Ni<sub>2</sub>HfGe<sub>2</sub> (P4/nmm) by SevenNet-0 (machine-learned potential) (remark: without LO-TO splitting) -> highest zone-center phonon frequency 338 cm⁻¹
FeAlGe (P4/nmm), (001) surface, 21.9 Å film by HSE06 -> density of states within about 0.2 eV of the Fermi level 0.321 states/eV per atom
Mg<sub>4</sub>ScSe<sub>5</sub> (I4/mmm) by rev-vdW-DF2 (remark: doubtful: it includes the strain energy of another functional's geometry) -> formation energy -1.3 eV per atom
ThSe, (110)-oriented film, about 10 Å thick, with Hf for the outermost Th by v2-sregTM -> work function 3.4 eV
ZnGeO<sub>3</sub> ilmenite (10-11), 8.2 Å film by r2SCAN -> ionization potential 7.4 eV
Ba2Si (Pnma), (010) surface, 10.5 Å film by r2SCAN -> electron affinity 1.9 eV
Cu3AsS4 (Pmn21), Pd substituting for As, 1 in 4 by optB88-vdW (remark: doubtful: it includes the strain energy of another functional's geometry) -> substitution energy 0.1 eV
Mg8YZn4 (C2/m), neutral Mg vacancy (site 2 of 4), 52-atom cell by r2SCAN+D3(BJ) -> density of states within about 0.4 eV of the Fermi level 0.328 states/eV per atom
MgTlO6I (P312), (11-20) surface, 5.2 Å film by HSE06 -> electron affinity 5.3 eV
Na<sub>3</sub>InP<sub>2</sub> (P2<sub>1</sub>/c), Sn at the In position (site 1 of 2), 1 in 8 by r2SCAN (remark: doubtful) -> substitution energy 1.1 eV
LaPdGa (P-62m), In at the Pd position (next to 3 Ga and 6 La), 11.1% In by HSE06 -> density of states within about 0.4 eV of the Fermi level 0.503 states/eV per atom
GeSb<sub>2</sub>Te<sub>4</sub> (R3m), Mg at the Ge position, 14.3% Mg by PBE0 -> calculated widest gap near the Fermi level 1.112 eV, calculated gap between filled and empty levels 1.112 eV
Ba<sub>2</sub>TiSnO<sub>6</sub> (Fm-3m), neutral Ti vacancy, 40-atom cell by MGGAC -> calculated widest gap near the Fermi level 3.509 eV, calculated gap between filled and empty levels 0.000 eV
CaCuZnAl (R3m), (11-20) surface, 4.2 Å film by HSE06 -> density of states within about 0.2 eV of the Fermi level 0.425 states/eV per atom
Ca<sub>5</sub>InSi<sub>2</sub> (Fmmm), neutral interstitial N atom, 32-atom cell, from the pure elements by WC (remark: doubtful: it includes the strain energy of another functional's geometry) -> formation energy -1.7 eV
BaSi2 (P4332) by r2SCAN -> formation energy -0.4 eV per atom [measured: BaSi2 (Pnma): formation enthalpy -36.6 kcal/mol (298 K)]